BaEr2Te4 (Pnma) by r2SCAN+rVV10 → density of states effective mass for electrons 0.49 m₀, NC (300 K) 8.6e+18 per cm³, spacing of the two lowest CBs 0.23 eV, effective mass of holes 0.50 m₀, hole DOS mass mdh 0.78 m₀, effective density of states for holes at T = 300 K 1.7e+19 per cm³
CuHgH2F6 (No. 14) by r²SCAN → density of states effective mass for electrons 13 m₀, NC (300 K) 1.2e+21 per cm³, energy separation to the next conduction band of the same spin 0.48 eV, hole DOS mass mdh 21 m₀, effective density of states for holes at T = 300 K 2.4e+21 per cm³, E(VB) − E(VB−1) in the spin channel of the valence-band maximum 0.65 eV
Hg2SiTe4 (No. 121) by r2SCAN+rVV10 → density of states effective mass for electrons 0.16 m₀, NC (300 K) 1.6e+18 per cm³, spacing of the two lowest CBs 0.77 eV, effective mass of holes 0.54 m₀, hole DOS mass mdh 0.88 m₀, effective density of states for holes at T = 300 K 2.1e+19 per cm³
K3InF6 (No. 201) by r²SCAN → density of states effective mass for electrons 0.61 m₀, NC (300 K) 1.2e+19 per cm³, spacing of the two lowest CBs 1.26 eV, effective mass of holes 8.2 m₀, hole DOS mass mdh 21 m₀, effective density of states for holes at T = 300 K 2.5e+21 per cm³